{"compound": "monoclinic calcium metavanadate", "space_group": "C2/m, no. 12", "system": "(110) surface plane", "method": "r2SCAN meta-GGA", "surface energy γ [J m⁻²]": 0.7}
{"compound": "tetragonal strontium lanthanum aluminate", "space_group": "I4mm, no. 107", "method": "HSE06 hybrid DFT", "mean atomic volume [A^3/atom]": 13}